DFT results

gas-phase dissociation AsH2(OiPr)⁻ → AsH2⁻ + OiPr by ωB97M-V//ωB97X-D3(BJ) (remark: not checked against measurements; the ion is at best metastable) → dissociation energy D_0 1.31 eV
In-site Sn with added H close to the a-HfO2/a-In2O3 interface, 6.6 Å into the amorphous In2O3 from interface 1 by r2SCAN (remark: one site in one model; this method missed its lab check) → d(O-H), q = +2 0.995 Å, harmonic O–H stretching wavenumber in charge state +2 3049 cm⁻¹, anharmonic oxygen-hydrogen stretching wavenumber, charge +2 2632 cm⁻¹, harmonic O–D stretching frequency, charge state +2 2219 cm⁻¹, anharmonically corrected O-D stretch wavenumber for charge state +2 2004 cm⁻¹
amorphous InGaZnO4 with 6.9 OH per nm², reaction O-H* + Ru(tmm)(CO)3 → O-Ru(CO)3(tmm·H)* (Ru(tmm)(CO)3 = tricarbonyl(trimethylenemethane)ruthenium) at a full inhibitor layer of (dimethylamino)trimethylsilane (bound by SiMe3(NMe2) + H* → SiC3H9* + C2H7N; 3.4 per nm²), less one molecule per cell,, 1.16 nm² cell, gas at 10 Pa by transition-state theory on HSE06-D3(BJ)//r2SCAN+rVV10 (remark: not checked against measurements; from a constrained structure, not a true saddle; one patch of a glass that a learned potential made; the product can fall back, so it assumes a further step that takes 1 s; the slab has a lower form; the true top may be higher; with estimated vibrations) → log10 of net reaction events per site per second at 150 °C, disregarding competing reactions -31.2, log10 of net reaction events per site per second at 250 °C, disregarding competing reactions -27.9, log10 of net reaction events per site per second at 350 °C, disregarding competing reactions -25.6
CH3CH2CH2CH3(ads) on Ru(0001) by optB88-vdW//rev-vdW-DF2 (remark: the same calculation in rev-vdW-DF2 missed its lab check) → adsorption energy E_ads (negative = bound) -0.61 eV, formation energy relative to CH4(g) and H2(g) 1.35 eV
clean Al(111), surface Al atom (bonded to 6 Al, and to Cl and Mo of the adsorbate; 0.3 Å above the adsorbate-free surface's top heavy atom) beside the adsorbed product of the step MoCl5 → MoCl4* + Cl*, coverage 0.91 per nm² by r2SCAN ΔSCF on r2SCAN+rVV10 geometries (remark: its lab check passed, but had no case like this; the product may have lower forms) → Al 2p3/2 binding energy (referenced to the Fermi level, calibrated to one measured line) 73.20 eV, Al 2p3/2 chemical shift referenced to the substrate's own Al 2p3/2 line 0.54 eV, Al 2p3/2 initial-state shift vs. the substrate line 0.50 eV, Al 2p3/2 core-level shift from the substrate line (final-state part only) 0.04 eV
gallium(III) phosphide (GaP), Al interstitial, with the pure elements as reservoirs by rev-vdW-DF2 with HSE06 band edges (remark: a lower state may be missing; the guest may have taken a host atom's site; not checked against measurements) → energy of defect formation with the Fermi level at the gap centre 2.69 eV, q minimizing the formation energy E_f(q) at EF = Eg/2 above the VBM 1 e
Ag on Ta's site in amorphous Ta50N32O18, mean over sites by r2SCAN (remark: not checked against measurements; a learned potential made the glass; some hops differ from the host atom's; sites were chosen for an easy hop of the host's atom) → solute–vacancy binding energy for an adjacent Ta vacancy (positive = attraction) 0.05 eV
charge-compensated La-doped tetragonal Hf0.5Zr0.5O2 (P42/nmc) with La on 6.25% of cation sites and vacancies on 1.56% of O sites, clamped to the polar phase's (111) plane at +1% biaxial strain, in its own lowest orientation, one quasi-random Hf15Zr15La2O63 cell by r2SCAN+rVV10 (remark: not checked against measurements; the tetragonal cell is distorted, and is tetragonal only on average) → short lattice constant of the pseudocubic cell 5.115 Å, intermediate axis length of the pseudocubic unit cell 5.137 Å, longest edge of the pseudocubic cell 5.236 Å
the reaction Rh(CH2CHCH2)2* + H* → Rh(CH2CHCH2)* + CH3CHCH2* on Si-terminated MnP-type RhSi(011) (axes b < a < c) by RPBE//rev-vdW-DF2 (remark: the saddle is only one stage's, and another may be higher; DFT didn't follow the whole path) → barrier height from the separately adsorbed reactants 0.65 eV
clean Mo(110), MoCl5 adsorbed on a full inhibitor layer of imidazole (bound by imidazole → C3H3N2* + ½ H2; 5.9 per nm²), less one molecule per cell,, 1.54 nm² cell, gas at 10 Pa by transition-state theory on rev-vdW-DF2//r2SCAN+rVV10 (remark: not checked against measurements; each molecule is taken to wait as the bound ion; the adsorbed precursor is ionized, so this holds only at about one per cell; with estimated vibrations) → log10 θeq of the intact molecule at 400 °C, neglecting reactions 0.0
hafnon (hafnium orthosilicate), Si vacancy, net spin 3 μB at charge +1 and 2 μB at charge 0 by HSE06 (remark: the same atoms are lower as another defect; the spin is unsure; such energies were too low in their lab check) → vertical photoluminescence energy for electron capture at charge +1 4.25 eV, E_abs for electron photoemission to the conduction band from q = 0 (vertical) 7.06 eV, vertical emission energy for recombination of a valence band hole with the defect in charge state 0 0.19 eV, vertical photoionisation energy for hole release from charge state +1 2.99 eV
bare monoclinic HfO2(-111), F atom (in F5Mo; bonded to Mo, and to 2 Hf of the surface) of the adsorbed product of the step MoF6 → MoF5* + F*, coverage 0.76 per nm² by PBEsol ΔSCF on r2SCAN+rVV10 geometries (remark: its lab check passed, but had no case like this; the product may have lower forms) → F 1s core-level binding energy (CLBE, from the surface's pre-adsorption vacuum level, aligned to one measured peak) 690.18 eV
wurtzite Al0.75Sc0.25N with 2.08% Y on the cation sublattice, stress-free, one quasi-random Al35Sc12YN48 cell, uniform polarization reversal through the layered hexagonal structure by r2SCAN+rVV10 → V/N_cation at the transition state 21.66 Å³, c/a ratio at the transition state 1.289, calculated band gap (at the transition state) 2.26 eV
gas-phase dissociative ionization e⁻ + AlHMe2 → AlMe2⁺ + H + 2 e⁻ by PBE0-D3(BJ)//ωB97X-D3(BJ) (remark: not checked against measurements) → 0 K thermochemical threshold energy 9.61 eV
θ-copper dialuminide (I4/mcm), Al-site Rh by RPBE (remark: not checked against measurements) → lowest eigenvalue of the elastic dipole tensor (positive for lattice expansion) -7.5 eV, intermediate eigenvalue of the elastic dipole tensor (positive for lattice expansion) -1.5 eV, largest principal value of the elastic dipole tensor (positive for lattice expansion) -0.1 eV
amorphous Al2O3 surface with an OH density of 7.2 nm⁻², reaction HfCl4 → HfCl3* + Cl*, 1.11 nm² cell, gas at 10 Pa by transition-state theory on HSE06-D3(BJ)//r2SCAN+rVV10 (remark: r2SCAN+rVV10 missed its lab check on sticking probabilities; includes a surface proton's move; one patch of a glass that a learned potential made; other bonds change too; the product can fall back, so it assumes a further step that takes 1 s; the product is barely a minimum; the slab has a lower form) → log10 of net reaction events per site per second at 150 °C, disregarding competing reactions -1.9, log10 of net reaction events per site per second at 250 °C, disregarding competing reactions -1.5, log10 of net reaction events per site per second at 350 °C, disregarding competing reactions -1.3, log10 of net reaction events per site per second at 450 °C, disregarding competing reactions -1.1
gaseous GaHCl2, name: dichlorohydridogallium by binary-encounter-Bethe (BEB) theory on Hartree-Fock orbitals with an ωB97M-V threshold (remark: not checked against measurements) → total electron-impact ionization cross section at 12 eV 0.0698 Å², total electron-impact ionization cross section at 15 eV 1.16 Å², total electron-impact ionization cross section at 20 eV 3.54 Å², total electron-impact ionization cross section at 30 eV 6.54 Å², total electron-impact ionization cross section at 50 eV 8.90 Å², total electron-impact ionization cross section at 70 eV 9.34 Å²
clean W(110), C atom (in C2H6N; bonded to 3 H and N; one of 2 alike) of reacted Ta(NMe2)5 (split into C8H24N4Ta (on W) and C2H6N (on W)), coverage 0.88 per nm² by RPBE ΔSCF on r2SCAN+rVV10 geometries (remark: its lab check passed, but had no case like this; other products may be lower) → C 1s binding energy (referenced to the Fermi level, calibrated to one measured line) 285.60 eV
β-Si3N4(0001) (NH2: 6.0 nm⁻², NH: 6.0 nm⁻²), etch step (*N)SiF3 + H2(g) → *NH + SiHF3(g) (H2 breaking the last Si-N back bond; once the site has reacted with 2 HF; the site also has a dative bond), 1.50 nm² cell by HSE06-D3(BJ)//r2SCAN+rVV10 (remark: the reference surface relaxed to a lower form) → calculated E_gap (thin slab, incl. surface states, before reaction) 4.61 eV, slab valence band maximum (VBM) including surface states, relative to vacuum, before reaction -5.58 eV, pre-reaction lowest unoccupied energy level of the slab with respect to vacuum -0.98 eV, calculated Eg of the thin slab at the TS, surface states included 4.77 eV, calculated electronic gap of the thin product slab (surface states included, no gas-phase products present) 4.16 eV, top of the slab's occupied states relative to vacuum at the end of the step, with any evolved gas removed -4.89 eV
amorphous indium zinc oxide with an atomic In:Zn ratio of 1:1, O atom (bonded to 4 In; 3.48 Å from the defect) at an O vacancy (charge +2; the missing O was bonded to 3 In and 1 Zn; nearest metals In at 2.1 Å, Zn at 2.5 Å, In at 2.6 Å, In at 2.6 Å and In at 3.5 Å) by LAK on r2SCAN geometries (remark: such values missed their lab check; a learned potential made the glass; includes a lasting rearrangement of the glass) → ¹⁷O C_Q 1.80 MHz
electron-impact cracking of AlCl(OH2) gas to AlCl⁺ + H2O + 2e⁻ by CCSD(T)//ωB97X-D3(BJ) (remark: not checked against measurements) → 0 K thermochemical threshold energy 9.52 eV
wurtzite AlN with Zn on 12.5% of the cation sites and Ti on 12.5% of the cation sites, stress-free, one quasi-random Al36Zn6Ti6N48 cell by r2SCAN+rVV10 (remark: this method missed its lab check) → electronic dielectric constant in the basal plane 4.99, ε∞ (E ∥ c) 5.36
isolated system of one neutral silicon atom and one neutral cesium atom, lowest electronic state found, head-on collision, by centre-of-mass energy by scalar-relativistic Hartree-Fock (remark: not checked against measurements) → distance of closest approach at 1 eV 2.477 Å, distance of closest approach at 3 eV 2.203 Å, distance of closest approach at 10 eV 1.805 Å, distance of closest approach at 30 eV 1.481 Å, distance of closest approach at 100 eV 1.130 Å, distance of closest approach at 300 eV 0.823 Å
breaking of the silicon–silicon bond in SiH(SiH3)2-SiH3 (a molecular model of silicon) by HF together with HCl in water, 3 further explicit waters, etchant at 1 mol/L, its parts already together, direct path with no adduct by r2SCAN-D4/SMD//B3LYP-D4 (remark: this method missed its lab check) → overall free-energy barrier ΔG‡ (25 °C, largest climb from the reactants or any earlier minimum) 131.5 kJ/mol, lg(k/s⁻¹) per bond from Eyring theory at 25 °C and c(preassociated etchant) = 1 mol/L -10.2
SiH* dissociation to H* and Si* on the Ni(111) surface by optB88-vdW//rev-vdW-DF2 (remark: the same calculation in rev-vdW-DF2 missed its lab check; the saddle is mainly another motion than the bond's breaking) → activation barrier relative to the adsorbed reactant 0.59 eV
monoclinic HZO (HfZrO4) (Pc), O-site N, polar orthorhombic phase, Hf and Zr in alternate (001) planes, charge +2, spin 1/2, on the O site with 2 Hf and 1 Zr at a mean 2.11 Å, about C1 symmetry, nucleus: Zr with 6 O at 2.05 to 2.23 Å and 1 N at 2.22 Å, 2.22 Å from the atom with the most spin by PBEsol on HSE06 geometries → quadrupolar coupling constant of ⁹¹Zr 25.3 MHz, integrated spin magnetization in the atom's Voronoi volume -0.007 electrons
reaction SiH2SiH2* → 2 SiH2* on Mo/Si-terminated tetragonal MoSi2(110) by rev-vdW-DF2 (remark: this method missed its lab check) → activation barrier relative to the adsorbed reactant 0.47 eV
gaseous RuH2⁺, quartet, rearranged, cation of: ruthenium dihydride by ωB97X-D3(BJ) → E_ZPE 0.351 eV
amorphous indium gallium oxide with an atomic In:Ga ratio of 1:1, O atom (neighbours Ga at 1.84 Å (which has 4 O), In at 2.08 Å (6 O), In at 2.10 Å (5 O); 2.47 Å from the defect) at an O vacancy (charge 0; the missing O was bonded to 3 In and 1 Ga; nearest metals Ga at 1.7 Å, In at 2.0 Å, In at 2.5 Å, In at 2.7 Å and In at 3.2 Å), 1 eV broadening, energy scale calibrated to ZnO's measured peak by LAK with a full core hole on r2SCAN geometries (remark: such values missed their lab check; a learned potential made the glass; it may ionize in a larger cell) → O K-edge XANES onset energy at σ = 0.25 Mb 531.71 eV, center of mass of the O K-edge XAS spectrum between 528 and 548 eV 538.41 eV, 1st peak energy in O K-XANES (of 4 peaks) 533.1 eV, hν at the 2nd of 4 O K-edge absorption maxima 534.9 eV, O K-edge photoabsorption peak location (no. 3 of 4) 537.8 eV, O K-edge XAS peak position (4th of 4 peaks) 542.9 eV
the gas-phase ion-pair formation e⁻ + Ir(iPr-amd)(CO)2 → Ir(CO)2⁻ + iPr-amd⁺ (rearranged) + e⁻, iPr-amd: N,N'-diisopropylacetamidinato by r2SCAN-D4//ωB97X-D3(BJ) (remark: not checked against measurements) → 0 K thermochemical threshold energy 7.96 eV
bare Pd(111), etch step CH3Cl(g) → CH3 (on 1 Pd) + Cl (on 3 Pd) (CH3Cl breaking its C-Cl bond), 1.05 nm² cell by RPBE//r2SCAN+rVV10 (remark: not checked against measurements; its electronic state is in doubt) → activation barrier relative to the adsorbed state 1.04 eV, transition state energy with respect to the separated reactants 1.20 eV, Eb,rev 1.49 eV, max_(i<j) (Ej − Ei) along the reaction path 1.20 eV
hydrogenated amorphous silicon carbonitride (SiCN:H) with 21% H (modelled as Si46N32C26H28), one He atom by PBE0-D3(BJ) on r2SCAN+rVV10 geometries (remark: not checked against measurements; the glass is a bond-switching model) → median Ea for permeation (highest transition state on the easiest route through the glass vs. the free gas, n = 5 cells) 0.56 eV, 5-cell median of the bottleneck energy on the easiest diffusion path through the glass, relative to the most stable site 0.58 eV